Simulation summary

* monoclinic CuNCO (P2$_1$/m), biaxial ε$_∥$ = -0.75%, (001) plane: LDA (remark: doubtful) mean electron mass 1.35 electron masses
* triclinic C$_{16}$H$_{48}$Ge$_4$Ga$_2$P$_2$ (P$\bar{1}$): BLYP+D3(BJ) mean electron mass 0.51 electron masses
* Ge6H22N2O6P2 (P21/c): HSE06+D3(BJ) mean electron mass 0.94 electron masses
* monoclinic In$_2$Se$_3$S$_2$ (Cm): PBEsol+D3 mean electron mass 0.24 electron masses